Relaxed structures from a DFT study of these cases:
- interstitial C in RhSi (P213)
- off-center C on Si's site in RhSi (P213)
- interstitial C next to a vacancy of Rh in RhSi (P213)

They can include metastable forms and reference structures, such as a clean host or a free molecule. Learned potentials proposed many of the starting structures, and made any amorphous part.

A periodic cell (CRh107Si108), relaxed in r2SCAN:
216
Lattice="14.0495 0 0 0 14.0495 0 0 0 14.0495" pbc="T T T"
Rh 0.759 0.738 0.75
Rh 10.078 0.721 0.722
Rh 5.355 0.758 0.721
Si 10.956 3.084 0.742
Rh 0.701 5.403 0.726
Rh 10.082 5.405 0.72
Si 6.302 7.794 0.749
Si 10.971 7.77 0.742
Rh 0.712 10.084 0.723
Rh 5.414 10.089 0.712
Rh 10.083 10.084 0.721
Si 1.607 12.442 0.739
Si 6.295 12.447 0.737
Si 10.967 12.451 0.743
Si 6.258 3.041 0.793
Rh 5.392 5.418 0.763
Si 1.592 7.779 0.751
Si 1.514 3.084 0.954
Si 3.125 0.684 1.636
Si 7.765 0.748 1.606
Si 12.443 0.74 1.609
Rh 8.648 3.062 1.637
Si 7.769 5.425 1.613
Si 12.433 5.443 1.61
Si 3.09 5.519 1.632
Rh 8.655 7.744 1.631
Rh 13.327 7.747 1.633
Rh 3.982 7.781 1.633
Si 3.078 10.106 1.605
Si 7.77 10.113 1.606
Si 12.445 10.115 1.607
Rh 3.983 12.396 1.629
Rh 8.653 12.428 1.629
Rh 13.339 12.444 1.62
Rh 13.299 3.076 1.668
Si 5.35 1.669 2.998
Rh 6.256 3.956 3.018
Rh 6.307 13.356 3.03
Si 0.758 1.612 3.09
Si 10.102 1.606 3.088
Rh 1.709 4.036 3.077
Rh 10.979 3.972 3.068
Si 0.733 6.311 3.107
Si 5.405 6.289 3.1
Si 10.1 6.292 3.089
Rh 1.62 8.656 3.063
Rh 6.319 8.654 3.067
Rh 10.991 8.657 3.065
Si 0.734 10.965 3.085
Si 5.435 10.97 3.087
Si 10.105 10.974 3.085
Rh 1.623 13.309 3.076
Rh 10.993 13.34 3.06
Rh 3.069 1.666 3.898
Si 3.994 3.9 3.917
Si 8.62 3.949 3.949
Si 8.627 8.628 3.95
Si 3.95 13.3 3.937
Si 8.612 13.328 3.939
Si 13.31 13.314 3.948
Rh 12.43 1.627 3.975
Rh 7.713 1.654 3.963
Si 13.287 3.955 3.972
Rh 7.73 6.293 3.97
Rh 12.415 6.314 3.974
Rh 3.062 6.351 4.005
Si 3.952 8.64 3.953
Si 13.304 8.633 3.953
Rh 3.059 10.985 3.972
Rh 7.74 11.001 3.968
Rh 12.425 10.998 3.966
Rh 0.74 0.728 5.391
Rh 5.37 0.721 5.366
Rh 10.078 0.724 5.391
Si 1.612 3.09 5.429
Si 6.28 3.076 5.428
Si 10.964 3.083 5.428
Rh 0.707 5.4 5.4
Rh 5.401 5.389 5.406
Rh 10.082 5.403 5.406
Si 1.598 7.772 5.435
Si 6.287 7.764 5.428
Si 10.965 7.769 5.426
Rh 0.713 10.084 5.405
Rh 5.405 10.085 5.401
Rh 10.083 10.088 5.403
Si 1.606 12.446 5.427
Si 6.283 12.464 5.406
Si 10.965 12.454 5.421
Si 3.079 0.743 6.272
Si 7.752 0.746 6.267
Si 12.448 0.742 6.283
Rh 3.966 3.05 6.311
Rh 8.65 3.058 6.312
Rh 13.333 3.058 6.316
Si 3.087 5.416 6.288
Si 7.765 5.418 6.287
Si 12.444 5.428 6.298
Rh 3.979 7.744 6.323
Rh 8.65 7.74 6.304
Rh 13.331 7.737 6.314
Si 3.086 10.103 6.288
Si 7.768 10.112 6.283
Si 12.445 10.11 6.287
Rh 3.97 12.422 6.304
Rh 8.647 12.435 6.299
Rh 13.334 12.434 6.303
Rh 1.622 3.969 7.748
Rh 6.305 3.966 7.744
Rh 10.996 3.968 7.744
Rh 1.625 8.647 7.743
Rh 10.991 8.645 7.744
Rh 6.32 8.651 7.742
Rh 1.626 13.331 7.734
Rh 6.311 13.339 7.726
Rh 10.989 13.338 7.737
Si 0.737 1.602 7.761
Si 5.426 1.597 7.752
Si 10.106 1.603 7.763
Si 0.738 6.284 7.776
Si 5.427 6.285 7.771
Si 10.108 6.285 7.769
Si 0.735 10.966 7.76
Si 5.43 10.971 7.758
Si 10.105 10.971 7.761
Rh 3.058 1.621 8.643
Rh 7.743 1.626 8.645
Si 3.946 3.949 8.623
Si 8.629 3.941 8.628
Si 13.311 3.94 8.637
Rh 7.749 6.306 8.648
Si 3.945 8.628 8.626
Si 8.631 8.624 8.626
Si 13.306 8.623 8.626
Rh 3.054 10.987 8.643
Rh 7.747 10.997 8.644
Rh 12.42 10.992 8.644
Si 3.95 13.301 8.61
Si 8.628 13.314 8.62
Si 13.303 13.308 8.619
Rh 12.421 1.627 8.654
Rh 3.058 6.303 8.653
Rh 12.43 6.304 8.663
Rh 0.708 0.698 10.066
Rh 5.411 0.706 10.067
Rh 10.08 0.721 10.085
Si 1.601 3.066 10.101
Si 6.294 3.076 10.099
Si 10.969 3.079 10.113
Rh 0.724 5.387 10.112
Rh 5.42 5.408 10.09
Rh 10.084 5.392 10.085
Si 1.599 7.761 10.104
Si 6.3 7.772 10.099
Si 10.969 7.761 10.109
Rh 0.704 10.071 10.072
Rh 5.409 10.081 10.069
Rh 10.081 10.079 10.08
Si 1.584 12.425 10.087
Si 6.293 12.447 10.097
Si 10.964 12.449 10.102
Si 3.087 0.679 10.891
Si 7.763 0.741 10.968
Si 12.44 0.731 10.965
Rh 13.344 3.047 11.007
Rh 3.974 3.052 10.972
Rh 8.642 3.06 11.003
Si 3.078 5.428 10.957
Si 7.77 5.422 10.971
Si 12.447 5.416 10.978
Rh 3.974 7.745 10.985
Rh 8.657 7.732 11.004
Rh 13.331 7.736 10.993
Si 3.079 10.094 10.955
Si 7.772 10.11 10.961
Si 12.441 10.102 10.965
Rh 3.966 12.398 10.967
Rh 8.652 12.427 10.988
Rh 13.327 12.411 10.985
Si 0.691 1.539 12.442
Si 5.409 1.587 12.442
Rh 1.661 3.906 12.434
Rh 6.313 3.95 12.444
Rh 10.993 3.963 12.432
Si 5.471 6.346 12.437
Rh 1.615 8.654 12.415
Rh 6.324 8.668 12.42
Rh 10.995 8.651 12.425
Si 0.72 10.947 12.449
Si 5.435 10.969 12.435
Si 10.107 10.969 12.446
Rh 1.579 13.281 12.403
Rh 6.316 13.33 12.431
Rh 10.989 13.335 12.424
Si 10.106 1.602 12.451
Si 0.74 6.282 12.451
Si 10.114 6.282 12.451
Si 4.09 4.23 13.13
Rh 3.04 1.385 13.209
Rh 7.744 1.618 13.338
Rh 12.419 1.618 13.347
Si 8.632 3.936 13.329
Si 13.322 3.927 13.324
Rh 7.73 6.312 13.346
Rh 12.429 6.306 13.334
Rh 3.055 6.376 13.33
Si 8.639 8.629 13.312
Si 13.306 8.626 13.312
Si 3.954 8.656 13.297
Rh 3.059 10.977 13.331
Rh 7.752 10.993 13.33
Rh 12.416 10.991 13.339
Si 3.987 13.218 13.3
Si 8.63 13.309 13.314
Si 13.302 13.308 13.314
C 2.984 3.183 14.025

A periodic cell (CRh107Si108), relaxed in r2SCAN:
216
Lattice="14.0495 0 0 0 14.0495 0 0 0 14.0495" pbc="T T T"
Rh 5.351 0.609 0.649
Rh 0.661 0.606 0.676
Rh 10.086 0.713 0.719
Si 6.494 3.264 0.656
Rh 5.358 5.443 0.7
Rh 10.084 5.398 0.714
Rh 0.702 5.471 0.711
Si 1.575 7.775 0.726
Si 6.293 7.779 0.74
Si 10.969 7.763 0.74
Rh 0.705 10.079 0.701
Rh 5.404 10.076 0.704
Rh 10.078 10.077 0.715
Si 1.577 12.411 0.74
Si 6.296 12.418 0.748
Si 10.97 12.445 0.742
Si 11.001 3.088 0.754
Si 3.403 2.979 1.448
Si 2.982 0.531 1.542
Si 3.008 5.514 1.521
Si 7.783 0.727 1.594
Si 12.452 0.749 1.612
Si 7.761 5.442 1.604
Si 12.479 5.413 1.598
Rh 8.649 7.735 1.627
Rh 3.957 7.762 1.618
Rh 13.311 7.763 1.635
Si 3.063 10.09 1.595
Si 7.766 10.098 1.604
Si 12.43 10.1 1.601
Rh 3.958 12.352 1.65
Rh 8.656 12.413 1.632
C 5.188 2.586 1.741
Rh 8.662 3.074 1.651
Rh 13.321 3.06 1.66
Rh 13.308 12.385 1.65
Si 0.766 1.633 2.978
Rh 1.856 3.953 2.975
Si 0.756 6.258 3.049
Rh 1.618 8.656 3.05
Si 10.11 1.595 3.087
Rh 6.226 4.028 3.078
Rh 10.981 3.973 3.067
Si 5.384 6.301 3.096
Si 10.107 6.281 3.084
Rh 6.309 8.642 3.063
Rh 10.979 8.646 3.066
Si 0.722 10.946 3.091
Si 5.426 10.95 3.095
Si 10.105 10.962 3.088
Rh 1.591 13.289 3.083
Rh 6.32 13.322 3.057
Rh 10.987 13.332 3.062
Si 5.393 1.492 3.182
Rh 3.065 1.608 3.909
Si 13.318 3.934 3.907
Si 3.942 8.633 3.948
Si 8.626 8.618 3.949
Si 13.302 8.62 3.945
Si 3.932 13.285 3.939
Si 8.631 13.305 3.949
Si 13.293 13.313 3.948
Rh 7.728 1.635 3.979
Rh 12.418 1.624 3.971
Si 8.632 3.948 3.955
Rh 3.053 6.346 3.994
Rh 7.733 6.29 3.97
Rh 12.421 6.303 3.962
Rh 3.048 10.972 3.991
Rh 7.739 10.989 3.972
Rh 12.408 10.983 3.985
Si 3.964 3.964 4.102
Rh 0.715 5.352 5.336
Rh 0.728 0.731 5.37
Rh 5.394 0.699 5.429
Rh 10.077 0.714 5.401
Si 1.612 3.065 5.403
Si 6.287 3.079 5.443
Si 10.97 3.082 5.42
Rh 5.415 5.425 5.45
Rh 10.084 5.402 5.407
Si 1.596 7.766 5.417
Si 6.293 7.771 5.433
Si 10.97 7.761 5.423
Rh 0.704 10.075 5.409
Rh 5.407 10.078 5.409
Rh 10.073 10.079 5.406
Si 1.596 12.443 5.431
Si 6.288 12.434 5.44
Si 10.967 12.447 5.428
Si 3.063 0.73 6.284
Si 7.772 0.74 6.299
Si 12.454 0.742 6.278
Rh 3.967 3.033 6.337
Rh 8.653 3.055 6.316
Rh 13.337 3.056 6.301
Si 3.073 5.43 6.287
Si 7.776 5.42 6.304
Si 12.455 5.414 6.276
Rh 8.65 7.735 6.311
Rh 13.344 7.721 6.305
Rh 3.971 7.75 6.32
Si 3.08 10.104 6.292
Si 7.77 10.104 6.293
Si 12.447 10.106 6.291
Rh 3.968 12.423 6.314
Rh 8.648 12.425 6.313
Rh 13.334 12.435 6.31
Rh 1.626 3.97 7.723
Rh 10.993 3.963 7.739
Si 0.736 6.281 7.748
Rh 1.624 8.649 7.738
Rh 6.314 8.654 7.747
Rh 10.995 8.651 7.734
Rh 1.619 13.339 7.737
Rh 10.992 13.337 7.739
Si 0.732 1.601 7.758
Si 5.43 1.6 7.79
Si 10.11 1.601 7.768
Rh 6.314 3.961 7.759
Si 5.427 6.291 7.783
Si 10.107 6.281 7.769
Si 0.735 10.97 7.761
Si 5.423 10.97 7.77
Si 10.107 10.969 7.765
Rh 6.311 13.335 7.754
Rh 12.424 1.625 8.644
Si 3.939 3.94 8.634
Si 8.633 3.943 8.633
Si 13.304 3.94 8.62
Rh 3.06 6.306 8.639
Rh 12.411 6.309 8.644
Si 3.941 8.636 8.623
Si 8.632 8.626 8.628
Si 13.306 8.624 8.622
Rh 3.051 10.999 8.648
Rh 12.422 10.998 8.648
Si 3.94 13.315 8.628
Si 8.634 13.309 8.632
Si 13.308 13.317 8.629
Rh 3.045 1.626 8.652
Rh 7.748 1.625 8.663
Rh 7.743 6.309 8.661
Rh 7.743 10.995 8.654
Rh 0.693 5.415 10.043
Rh 0.704 0.724 10.084
Rh 5.399 0.718 10.096
Rh 10.086 0.722 10.088
Si 1.573 3.079 10.093
Si 6.283 3.075 10.114
Si 10.979 3.08 10.116
Rh 5.394 5.39 10.09
Rh 10.083 5.389 10.086
Si 1.59 7.77 10.092
Si 6.291 7.77 10.103
Si 10.97 7.763 10.104
Rh 0.709 10.09 10.071
Rh 5.401 10.087 10.08
Rh 10.085 10.081 10.078
Si 6.288 12.446 10.107
Si 1.596 12.459 10.107
Si 10.971 12.452 10.105
Si 3.066 5.441 10.935
Si 3.068 0.741 10.95
Si 7.772 0.741 10.972
Si 12.455 0.752 10.98
Rh 3.961 3.025 10.999
Rh 8.649 3.064 11.008
Rh 13.329 3.052 10.991
Si 7.765 5.422 10.975
Si 12.455 5.421 10.974
Rh 8.656 7.738 10.992
Rh 13.33 7.744 10.986
Rh 3.968 7.753 10.968
Si 3.076 10.113 10.955
Si 7.772 10.105 10.965
Si 12.446 10.109 10.964
Rh 3.97 12.425 10.986
Rh 8.659 12.421 10.99
Rh 13.339 12.431 10.998
Rh 1.633 4.012 12.329
Rh 6.273 3.974 12.444
Rh 11.03 3.969 12.433
Si 0.723 6.291 12.443
Si 5.424 6.313 12.426
Si 10.125 6.282 12.445
Rh 1.619 8.667 12.4
Rh 6.313 8.653 12.42
Rh 10.987 8.653 12.419
Si 0.739 10.978 12.436
Si 5.433 10.971 12.438
Si 10.108 10.968 12.446
Rh 6.334 13.328 12.411
Rh 10.993 13.336 12.422
Rh 1.67 13.377 12.408
Si 5.417 1.604 12.472
Si 10.129 1.609 12.452
Si 0.768 1.677 12.537
Si 3.862 4.025 13.231
Rh 7.755 1.626 13.335
Si 8.678 3.961 13.283
Rh 7.74 6.31 13.325
Rh 12.422 6.322 13.336
Rh 3.051 6.356 13.288
Si 3.94 8.648 13.287
Si 8.632 8.623 13.306
Si 13.302 8.629 13.301
Rh 3.053 10.997 13.321
Rh 7.748 10.99 13.334
Rh 12.419 10.991 13.326
Si 3.94 13.285 13.303
Si 8.637 13.302 13.314
Si 13.295 13.298 13.301
Rh 12.427 1.635 13.352
Rh 3.04 1.705 13.449
Si 13.411 3.905 13.369

A periodic cell (CRh107Si108), relaxed in r2SCAN:
216
Lattice="14.0495 0 0 0 14.0495 0 0 0 14.0495" pbc="T T T"
Rh 0.668 0.672 0.704
Rh 10.074 0.695 0.699
Rh 5.362 0.759 0.716
Si 1.467 3.049 0.719
Si 10.941 3.088 0.709
Rh 5.384 5.322 0.657
Rh 10.082 5.414 0.708
Si 1.604 7.773 0.747
Si 6.301 7.778 0.732
Si 10.969 7.767 0.734
Rh 0.714 10.096 0.699
Rh 5.396 10.083 0.711
Rh 10.08 10.081 0.709
Si 1.611 12.449 0.74
Si 6.286 12.448 0.733
Si 10.963 12.437 0.737
Si 6.27 3.04 0.778
Rh 0.739 5.398 0.765
Si 3.117 5.515 1.48
Si 7.774 0.736 1.599
Si 12.414 0.714 1.587
Rh 8.681 3.037 1.615
Rh 13.247 3.034 1.581
Si 7.777 5.429 1.578
Si 12.433 5.426 1.604
Rh 4.001 7.737 1.624
Rh 8.653 7.747 1.621
Rh 13.325 7.751 1.616
Si 3.082 10.118 1.591
Si 7.766 10.109 1.597
Si 12.444 10.108 1.597
Rh 3.977 12.423 1.625
Rh 8.646 12.417 1.626
Rh 13.319 12.409 1.629
Si 3.122 0.779 1.654
Si 5.397 1.617 3
Rh 1.387 3.796 3.035
Rh 6.389 3.961 3.007
C 3.186 4.642 3.025
Rh 1.621 8.692 3.025
Rh 6.308 13.348 3.037
Si 0.683 1.508 3.067
Si 10.095 1.588 3.083
Rh 10.976 3.973 3.064
Si 0.719 6.323 3.087
Si 5.454 6.282 3.085
Si 10.102 6.293 3.082
Rh 6.317 8.658 3.052
Rh 10.99 8.657 3.053
Si 0.731 10.969 3.083
Si 5.428 10.974 3.08
Si 10.101 10.966 3.082
Rh 1.621 13.31 3.052
Rh 10.98 13.324 3.059
Rh 3.047 1.597 3.934
Si 8.631 8.631 3.942
Si 13.312 8.631 3.94
Si 3.959 8.665 3.942
Si 3.956 13.296 3.943
Si 8.618 13.311 3.944
Rh 7.734 1.629 3.971
Rh 12.399 1.598 3.964
Si 4.275 3.628 3.974
Si 8.656 3.933 3.952
Si 13.218 3.926 3.986
Rh 7.756 6.313 3.972
Rh 12.406 6.324 3.97
Rh 3.061 10.993 3.972
Rh 7.738 10.994 3.965
Rh 12.421 10.985 3.973
Si 13.296 13.294 3.951
Rh 3.004 6.44 4.063
Rh 0.72 0.69 5.403
Rh 5.397 0.709 5.403
Rh 10.075 0.707 5.406
Si 1.575 3.062 5.405
Si 10.966 3.071 5.432
Rh 0.695 5.377 5.365
Rh 5.43 5.409 5.403
Rh 10.085 5.399 5.409
Si 1.582 7.792 5.448
Si 6.295 7.777 5.423
Si 10.965 7.769 5.424
Rh 0.717 10.084 5.409
Rh 5.413 10.094 5.4
Rh 10.08 10.082 5.401
Si 1.605 12.439 5.432
Si 10.963 12.442 5.428
Si 6.287 12.458 5.42
Si 6.346 3.066 5.472
Si 3.08 0.722 6.299
Si 7.763 0.731 6.288
Si 12.443 0.728 6.29
Rh 13.319 3.042 6.322
Rh 3.956 3.052 6.276
Rh 8.663 3.052 6.323
Si 3.092 5.416 6.268
Si 7.775 5.427 6.289
Si 12.446 5.423 6.289
Rh 8.654 7.744 6.311
Rh 13.337 7.733 6.312
Rh 4.003 7.759 6.338
Si 3.092 10.106 6.295
Si 7.769 10.109 6.288
Si 12.446 10.107 6.29
Rh 3.969 12.422 6.313
Rh 8.644 12.426 6.308
Rh 13.33 12.418 6.316
Rh 1.623 3.964 7.724
Rh 6.303 3.961 7.741
Rh 10.991 3.966 7.745
Rh 1.623 8.652 7.749
Rh 6.319 8.66 7.748
Rh 10.998 8.653 7.74
Rh 6.306 13.332 7.75
Rh 10.99 13.326 7.744
Si 0.737 1.595 7.761
Si 5.419 1.595 7.761
Si 10.107 1.593 7.77
Si 0.744 6.278 7.759
Si 5.425 6.288 7.768
Si 10.109 6.287 7.765
Si 0.739 10.969 7.773
Si 5.427 10.972 7.77
Si 10.105 10.968 7.767
Rh 1.626 13.327 7.752
Rh 3.062 1.637 8.636
Si 3.94 3.945 8.618
Si 8.628 3.944 8.633
Si 13.306 3.941 8.626
Rh 3.055 6.302 8.638
Rh 7.741 6.307 8.649
Rh 12.426 6.309 8.648
Si 3.943 8.634 8.631
Si 8.631 8.628 8.628
Si 13.309 8.626 8.632
Si 3.944 13.311 8.63
Si 8.624 13.308 8.628
Si 13.31 13.308 8.632
Rh 7.734 1.625 8.653
Rh 12.419 1.616 8.656
Rh 3.059 10.995 8.656
Rh 7.746 10.994 8.653
Rh 12.424 10.993 8.661
Rh 0.721 0.721 10.078
Rh 5.391 0.718 10.088
Rh 10.078 0.707 10.08
Si 1.591 3.078 10.099
Si 6.281 3.07 10.105
Si 10.966 3.081 10.1
Rh 0.717 5.396 10.074
Rh 5.393 5.391 10.075
Rh 10.084 5.406 10.079
Si 1.605 7.762 10.103
Si 6.29 7.768 10.099
Si 10.972 7.765 10.105
Rh 0.719 10.081 10.086
Rh 5.4 10.088 10.083
Rh 10.083 10.081 10.086
Si 10.965 12.443 10.108
Si 1.607 12.45 10.113
Si 6.283 12.453 10.11
Si 3.08 0.745 10.961
Si 7.76 0.741 10.968
Si 12.447 0.734 10.965
Rh 3.953 3.036 10.998
Rh 8.659 3.051 10.984
Rh 13.327 3.055 10.984
Si 3.08 5.416 10.95
Si 7.769 5.422 10.959
Si 12.448 5.422 10.962
Rh 3.974 7.743 10.978
Rh 8.652 7.739 10.993
Rh 13.339 7.736 10.993
Si 3.083 10.108 10.966
Si 7.764 10.107 10.965
Si 12.452 10.104 10.97
Rh 3.971 12.429 10.997
Rh 8.637 12.427 10.996
Rh 13.351 12.425 11.001
Si 10.102 1.595 12.437
Rh 1.611 3.962 12.408
Rh 6.336 3.962 12.394
Rh 10.986 3.975 12.415
Si 0.738 6.277 12.441
Si 5.444 6.284 12.423
Si 10.115 6.289 12.443
Rh 1.632 8.647 12.423
Rh 10.997 8.643 12.422
Rh 6.31 8.655 12.417
Si 0.748 10.972 12.444
Si 5.425 10.975 12.444
Si 10.106 10.966 12.441
Rh 10.988 13.323 12.415
Rh 1.663 13.379 12.425
Rh 6.3 13.354 12.441
Si 0.737 1.606 12.451
Si 5.415 1.631 12.468
Rh 7.743 1.622 13.336
Rh 12.403 1.617 13.321
Si 3.964 3.944 13.273
Si 8.626 3.938 13.31
Si 13.303 3.941 13.299
Rh 3.064 6.322 13.291
Rh 7.733 6.318 13.332
Rh 12.449 6.299 13.338
Si 3.951 8.637 13.292
Si 8.632 8.631 13.301
Si 13.315 8.629 13.305
Rh 3.06 10.999 13.324
Rh 7.737 10.991 13.329
Rh 12.421 10.989 13.326
Si 3.936 13.33 13.323
Si 8.619 13.304 13.309
Si 13.299 13.301 13.302
Rh 3.04 1.745 13.489
